DFT results

AlAsS₄(100) [P2₁/c] by r²SCAN+rVV10 => semilocal ionisation energy 6.42 eV, semilocal electron affinity 4.43 eV
NiMoO4 [P2/c], (010) surface by r²SCAN+U+rVV10 => semilocal ionisation energy 8.15 eV, semilocal electron affinity 5.27 eV
UO₂Cl₂(101) [Pnma] by r²SCAN+rVV10 => semilocal ionisation energy 8.14 eV, semilocal electron affinity 5.99 eV
Al6CON4 [P21], (10-1) surface by DFT (r2SCAN) => semilocal ionisation energy 5.61 eV, semilocal electron affinity 1.37 eV
Hg2InGaAl2S8 [P-4], (102) surface by r²SCAN+rVV10 (remark: a learned potential puts a cut that couldn't be used 0.09 J/m² lower) => semilocal ionisation energy 6.82 eV, semilocal electron affinity 4.44 eV
Mg₁₀ZnO₁₁HF(0001) [R3m], against: CdTe by r²SCAN+rVV10 (remark: from the mean of two unlike faces) => semilocal ionisation energy 7.24 eV, semilocal electron affinity 4.06 eV
ZnSbO₃F(010) [Cm] by r²SCAN+rVV10 => semilocal ionisation energy 7.93 eV, semilocal electron affinity 6.40 eV
CdZn3O4 [Pmn21], (100) surface by r²SCAN+rVV10 (remark: from the mean of two faces 0.7 eV apart) => semilocal ionisation energy 6.08 eV, semilocal electron affinity 5.34 eV
MgLi₃Cs₄SbTe₃(001) [C2/m] by r²SCAN+rVV10 => semilocal ionisation energy 2.06 eV, semilocal electron affinity 0.21 eV
InSiS₃(0001) [R3̄] by r²SCAN+rVV10 => semilocal ionisation energy 6.32 eV, semilocal electron affinity 4.61 eV
In₄ZnCdLi₄Se₄S₆(001) [P2₁/m] by r²SCAN+rVV10 => semilocal ionisation energy 6.93 eV, semilocal electron affinity 5.07 eV
CdZn3P8 [C2], (001) surface by r²SCAN+rVV10 => semilocal ionisation energy 4.62 eV, semilocal electron affinity 3.17 eV
Ba2AlTaO6 [Fm-3m], (110) surface by r²SCAN+rVV10 (remark: about 2.8 eV less on a face of like energy) => semilocal ionisation energy 6.59 eV, semilocal electron affinity 2.46 eV
SnZnLi₂S₄(102) [I4̄] by r²SCAN+rVV10 => semilocal ionisation energy 6.67 eV, semilocal electron affinity 4.01 eV
GaNaK₂As₂(100) [Ibam] by r²SCAN+rVV10 => semilocal ionisation energy 2.83 eV, semilocal electron affinity 1.24 eV
SnPtTh(100) [F4̄3m] by r²SCAN+rVV10 => semilocal ionisation energy 4.34 eV, semilocal electron affinity 3.47 eV
V₂Ti₂O₉(001) [C2/m] by r²SCAN+rVV10 => semilocal ionisation energy 9.21 eV, semilocal electron affinity 7.11 eV
BaNa₂O₂(0001) [P3̄m1] by r²SCAN+rVV10 (remark: about 0.4 eV more on a face of like energy) => semilocal ionisation energy 2.95 eV, semilocal electron affinity -0.42 eV
RbTa₃O₉(100) [C2/m] by DFT (r2SCAN) => semilocal ionisation energy 4.59 eV, semilocal electron affinity 1.67 eV
InAuS₂(011̄2) [R3̄m] by DFT (r2SCAN) => semilocal ionisation energy 6.04 eV, semilocal electron affinity 4.77 eV
LaRbSi₂Te₂O₁₂(0001) [P312] by r²SCAN+rVV10 => semilocal ionisation energy 5.20 eV, semilocal electron affinity 1.00 eV
Ca₃SiO₅(100) [P4/ncc] by DFT (r2SCAN) (remark: about 2.0 eV more on a face of like energy) => semilocal ionisation energy 4.34 eV, semilocal electron affinity -0.39 eV
BaO [P63/mmc], (0001) surface by DFT (r2SCAN) => semilocal ionisation energy 3.07 eV, semilocal electron affinity 0.54 eV; vs expt.: BaO (Fm-3m): ionisation energy 5 eV (photoemission threshold), electron affinity 1 eV (single crystal, approximate value, optical)
MgRb₂O₂(110) [Ibam] by DFT (r2SCAN) (remark: about 1.0 eV more on a face of like energy) => semilocal ionisation energy 1.48 eV, semilocal electron affinity -1.63 eV